DFT-r2SCAN predicts that the (102) surface of Y2BiO5 in P21/c (ending in 2 Y over YBi and, on the other side, ending in YBi over 10 O) has a mean surface stress (fxx + fyy)/2 (tension positive) of -0.2 N/m.
DFT-HSE06 gives Sn vacancy in Ba3Sn2O7 in I4/mmm (remark: further charges may be stable) a charge-state transition level (-/3-) referenced to the VBM of 1.70 eV, a charge-state transition level (-/3-) under the CBM of 1.84 eV, a charge-state transition level (3-/4-) referenced to the VBM of 2.16 eV and a charge-state transition level (3-/4-) under the CBM of 1.38 eV.
r2SCAN with HSE06 band edges gives a sulfur monovacancy (V_S) in CuGaMg2S4 in I-42m a zero-phonon line energy E_ZPL for capture of an electron by the defect with charge +2 of 1.93 eV, a relaxation energy for electron capture in charge state +2 of 1.27 eV, a mean phonon energy ħω for electron capture at q = +2 of 17 meV, a Huang–Rhys factor (lower bound) for electron capture in the +2 charge state of 75.5, a classical activation energy for non-radiative electron capture by a centre of charge +2 of 0.08 eV and a PL peak position for radiative electron capture by the +2 charge state of 0.65 eV.
DFT-r2SCAN predicts that the BiRhZr(1 1 0) surface in F-43m (terminated by BiRhZr over BiRhZr) has an outward relaxation of surface Zr atoms relative to the slab center of -0.18 angstrom, an outward relaxation of surface Rh atoms relative to the slab center of -0.19 angstrom and an outward relaxation of surface Bi atoms relative to the slab center of 0.26 angstrom.
DFT-r2SCAN predicts that a hole trapped by its own lattice distortion in CaN6 in Fddd has an energy gain upon self-trapping of 0.67 eV, a level energy relative to the VBM (E − E_VBM) of 1.60 eV, a lattice deformation energy of 0.93 eV and a hopping energy barrier E_hop of 0.05 eV.
DFT-r2SCAN gives the AsLiMgO4(0 1 0) surface in Pnma (terminated by half a plane of Li over O, from the bulk band edges) a VBM depth below vacuum of 7.37 eV.
DFT-r2SCAN gives a substitutionally disordered alloy of (Mo0.25Ta0.75)2B in I4/mcm (remark: The cell didn't keep the structure that is given, since the atoms of one kind of site moved 0.24 Å together, so its values are those of a distorted form) a mixing energy of -24.6 meV/atom, an enthalpic interaction parameter of -0.197 eV per shared site, a density of 13.85 g/cm3 and a departure of the cell volume from Vegard's law (positive if larger) of -0.1 %.
DFT-r2SCAN gives hafnium hopping between interstitial positions in zinc-blende InP (net charge +4) a 3D migration barrier of 2.47 eV.
DFT-r2SCAN predicts that the A15 AuZr3(2 1 1) surface (terminated by Zr over ZrAu) has an outward relaxation of surface Zr atoms relative to the slab center of -0.24 angstrom.
r2SCAN with HSE06 band edges predicts that P on Si's site in high-pressure clinoenstatite (MgSiO3) in C2/c (in the growth that favours it most) has an E_form at the VBM (q = +1) of -2.78 eV, an E_form at the VBM (q = 0) of 1.95 eV and an E_form at the VBM (q = -1) of 6.99 eV.
r2SCAN with HSE06 band edges gives breyite (CaSiO3) in P-1 (remark: only lower bounds) a p-type doping limit above the VBM of 0.89 eV and an n-type doping limit (E_CBM − EF) of 1.00 eV.
r2SCAN with HSE06 band edges predicts that erbium incorporated on the calcium sublattice (Er_Ca) in Ca6K2O15Si4 in P2/c (Wyckoff position 4g (0.49, 0.23, 0.42), chemical potential limit giving the lowest defect formation energy) has an E_form at the VBM (q = +1) of -3.50 eV and an E_form at the VBM (q = -1) of 8.81 eV.
DFT-HSE06 gives the (01-15) surface of Ba3Ta2O8 in R-3m (ending in O over 2 O, from the bulk band edges) a VBM depth below vacuum of 7.24 eV.
r2SCAN+rVV10 with HSE06 band edges predicts that fluorine incorporated on the selenium sublattice (F_Se) in ordered Sb2Se0.75S2.25 in P-1 (2i site, fractional coordinates 0.27, 0.3, 0.29, growth regime where this defect forms most readily) has a defect formation energy with EF halfway between the VBM and CBM of 0.35 eV.
DFT-HSE06 predicts that a random alloy of Cu2MgSiSe2S2 in Pmn21 has a band gap from the valence band maximum to the conduction band edge near k = (0, 0, 0.39) of 2.85 eV.
DFT-r2SCAN gives an electron trapped by its own lattice distortion in F6Rb2Th in P-62m an energy gain upon self-trapping of 1.18 eV, an energy level below the conduction band minimum of 2.68 eV, a lattice deformation energy of 1.50 eV and a hopping energy barrier E_hop of 0.33 eV.